1. H-passivated Si(001)-(2×1) with −1.5% biaxial in-plane strain, neutral P atom on Si's site, 2.29 nm² cell: r2SCAN+rVV10 average bond length between a P atom in the sixth atomic layer and its host neighbors 2.33 Å, mean length of the P atom's bonds to the host (in the ninth atomic layer) 2.33 Å, mean length of the P atom's bonds to the host (in the top atomic layer, without that site's H) 2.31 Å